First-principles data

Calculations on Os1 Pa1 Zr1 (space group I4mm, #107) with DFT (r2SCAN) yield a shear modulus of 32 GPa and a Young's modulus of 89 GPa.
With DFT (r2SCAN), we obtain for Cr1 Nb6 O7 (space group R-3, #148) a shear modulus of 142 GPa and a Young's modulus of 358 GPa.
Calculations on C20H2O10N20Se18 (space group P-1) with r2SCAN+D4 yield a shear modulus of 4 GPa.
With r2SCAN+rVV10, we obtain for tetragonal SnO a shear modulus of 29.8 GPa and a Young's modulus of 73.6 GPa.